HSE06 run on O vacancy with added 2 F near the interface of SiO2 on Si0.75Ge0.25(001) strained to Si, 5.6 Å into the amorphous SiO2 from interface 1 (remark: one site in one model; shallow levels aren't counted; its depth differs with its charge) finished: q (E_VBM ≤ EF ≤ E_CBM, Si0.75Ge0.25) = 0.00 e
HISS run on O vacancy near the HfO2/SiO2/Si0.75Ge0.25(001) interface (Si0.75Ge0.25 strained to Si), 0.9 Å into the amorphous SiO2 from interface 1, the upper (001) face of Si0.75Ge0.25 against SiO2 (remark: one site in one model; shallow levels aren't counted) finished: q (E_VBM ≤ EF ≤ E_CBM, Si0.75Ge0.25) = 0.00 e